DFT results

a-InGaZnO4 (cooling rate 3 K/ps), O atom (bonded to 3 In and 1 Zn; 3.02 Å from the defect) at interstitial H (charge -1; as H on metal; nearest metals In at 1.9 Å, In at 2.0 Å, Ga at 2.7 Å, Ga at 2.8 Å and Zn at 3.0 Å) by HSE06 on r²SCAN geometries (remark: such values missed their lab check; a learned potential made the glass; usually not the lowest form at this charge) => ¹⁷O quadrupole coupling constant (C_Q) -1.25 MHz
SiMe3(NHSiMe3) adsorbed on bare Ru(0001), coverage 0.99 per nm², intact by rev-vdW-DF2 (remark: at best metastable, as a reacted form is lower in r2SCAN+rVV10) => min. d(H–Ru), adsorbate H to surface Ru 2.02 angstrom
vacuum-separated HfO2 (100) slab containing 8 cation planes and constructed from the tetragonal structure (space group P42/nmc), indexed on a 3.6 × 3.6 × 5.2 Å cell, with 3 HF taken up on each face per 37 Å² cell by one-shot HSE06 on r²SCAN+rVV10 orbitals and geometries (remark: not checked against measurements; it may have no barrier to the lower form; only metastable) => γ_surf (mean of both faces, relative to the crystal and free HF at 0 K) -0.74 J/m2, formation energy relative to monoclinic P21/c bulk and gas-phase HF at 0 K -55.7 meV per cation
trimethylsilylated α-cristobalite SiO2(101) (2.4 OSiMe3/nm², 2.4 OH/nm²), surface Si atom (bonded to O and 2 C, and to F of the adsorbate; 1.4 Å below the adsorbate-free surface's top heavy atom) beside reacted SiF4 (split into CH3F3Si (with CH3 from the slab, with no bond to the surface) and F (on Si)), coverage 0.61 per nm² by r²SCAN ΔSCF on r²SCAN+rVV10 geometries (remark: its lab check passed, but had no case like this; one of several forms of this termination; other products may be lower) => Si 2p3/2 XPS binding energy referred to the vacuum level of the surface before adsorption and calibrated to a single measured peak 107.33 eV, Si 2p3/2 binding energy shift relative to the substrate peak -0.51 eV, ΔBE_initial(Si 2p3/2) vs. substrate peak -0.50 eV, final-state component of the Si 2p3/2 CLS (referenced to the substrate line) -0.01 eV
5-atom Rh nucleus on a Mo(110) substrate, unreacted with the surface by RPBE (remark: the same calculation in r2SCAN+rVV10 missed its lab check) => energy of the heaped or upright form less the flat-lying form 2.57 eV
bare Si(100) slab with p(2×2) dimer buckling, C atom (bonded to 3 F and C; one of 2 alike) of intact adsorbed hexafluoroacetylacetone (enol), coverage 0.85 per nm² by r²SCAN+rVV10 => shortest C–F bond length 1.34 angstrom, distance from C to its farthest bonded F neighbor 1.35 angstrom, bond distance R(C–C) 1.51 angstrom, height relative to the topmost heavy atom of the surface before adsorption 3.2 angstrom
dissociation of Al(N(CH3)2)3I* into Al(N(CH3)2)3* and I* on Al-terminated θ-CuAl2(001) by harmonic transition-state theory on r²SCAN+rVV10//rev-vdW-DF2 (remark: the same calculation in rev-vdW-DF2 missed its lab check on barriers) => log10 of the rate constant of the forward reaction in s⁻¹ at 200 °C 3.8, log10 of the rate constant of the forward reaction in s⁻¹ at 300 °C 5.5, log10 of the rate constant of the forward reaction in s⁻¹ at 400 °C 6.7, log10(k_rev/s⁻¹) at 300 °C, per site at unit coverages 3.7
WSe2/In2S3 heterobilayer with polar α-In2Se3-type In2S3, 2×2 on √3×√3 cells, rotated by 30°, the polar layer strained to fit, the polar layer's dipole away from WSe2, which lies on its sixfold side by rev-vdW-DF2 (remark: not checked against measurements; rough, as the gap is nearly or fully closed) => E_v of WSe2 (vacuum level below the polar layer set to zero) -4.359 eV, CBM of WSe2 relative to the CBM of the polar layer 1.633 eV, lowest conduction-band energy of WSe2 referred to the vacuum on the polar-layer side of the heterostructure -2.731 eV
4H-SiC(0001) with 1 ML of OH atop Si, after OH-to-Cl exchange at 1.0 sites per nm², reaction OH(surface) + HCl(g) → Cl(surface) + H2O(g), 0.98 nm² cell by r²SCAN+rVV10 (remark: this method missed its lab check on metals; on the hexagonally stacked one of this polytype's two terraces; the starting surface has a lower form) => ΔE_r averaged over coverage from 0 to this value 0.40 eV
amorphous Al2O3 with 7.2 OH per nm², reaction O-[C4H12NSi]* + MoCl5 → O-MoCl4* + [C4H12NSi]Cl at a full inhibitor layer of bis(dimethylamino)dimethylsilane (bound by SiMe2(NMe2)2 + H* → SiC4H12N* + C2H7N; 1.8 per nm²), 1.11 nm² cell by r²SCAN+rVV10 (remark: not checked against measurements; an unconfirmed saddle; one patch of a glass that a learned potential made; other bonds change too; the slab has a lower form) => transition-state energy relative to the separated reactants 0.37 eV, E_a from the adsorbed state 1.04 eV
cobalt-containing Σ = 7 (321)[-111] symmetrical tilt boundary in body-centred cubic W, substituting for W, 5.32 solute atoms per nm² by LDA + Landauer transport (remark: the same calculation in r2SCAN missed its lab check on pure metals' clean boundaries; the solute changed the boundary's structure; what a magnetic solute adds depends strongly on the functional; the functionals differ on the solute's moment; may not be converged; its magnetic state is unsure) => solute contribution to the specific grain boundary resistance 0.35 fΩ m², resistance–area product (RA) 1.41 fΩ m², mean electron reflectance 57.4 %, specific Landauer conductance (per unit area) 0.4056 ×10¹⁵ S/m²
gas-phase dissociative ionization e⁻ + HfCpF2 → HfF2⁺ + Cp + 2 e⁻ by r²SCAN-D4//ωB97X-D3(BJ) (remark: not checked against measurements) => thermochemical threshold E_th(0 K) 11.91 eV
reaction Ir(cod)(Cp)* → Ir(Cp)* + cod* on Ir(211), cod: 1,5-cyclooctadiene by optB88-vdW//rev-vdW-DF2 (remark: this method puts whole depositions too far uphill) => reaction energy E_rxn, non-interacting separate adsorbates -3.35 eV
free-standing ZrO2 slab (parent phase: polar orthorhombic Pca21, orientation: (001), cation layers: 6), polar axis c, with 4 H2O taken up on each face per 27 Å² cell, faces named by its polarization as cut by r²SCAN+rVV10 (remark: not checked against measurements; the film left that phase as it relaxed, and what it became depends on the search; some molecules are loosely bound and turn easily; sensitive to the arrangement of H; the k-mesh can miss a band edge) => ionization energy I at the face with positive polarization charge 5.40 eV, ionization potential (IP) of the negative polar face 6.91 eV, χ (P⁺ surface) 1.08 eV, E_ea (negatively polarised face) 2.59 eV, calculated E_gap (counting any surface states) 4.32 eV
a-In-Zn-O (cation ratio In:Zn = 1:3), Zn atom (bonded to 5 O; 3.75 Å from the defect) at an O vacancy (charge +2; the missing O was bonded to 3 In and 1 Zn; nearest metals Zn at 1.7 Å, In at 2.6 Å, In at 2.7 Å, In at 2.8 Å and Zn at 3.2 Å) by LAK on r²SCAN geometries (remark: such values missed their lab check; a learned potential made the glass; includes a lasting rearrangement of the glass) => C_Q(⁶⁷Zn) 20.6 MHz
amorphous Si3N4 with surface densities of 4.3 NH2 and 4.3 NH per nm², reaction [CHO2]* + MoCl5 → Cl* + [CHO2]MoCl4 at a full inhibitor layer of HCOOH (bound by HCOOH + NH2* → CHO2* + NH3; 4.3 per nm²), less one molecule per cell,, 1.16 nm² cell by rev-vdW-DF2//r²SCAN+rVV10 (remark: not checked against measurements; its edge-sharing tetrahedra may be unusually reactive; one patch of a glass that a learned potential made; the slab has a lower form) => reaction energy to the adsorbed products, relative to the separated reactants -0.08 eV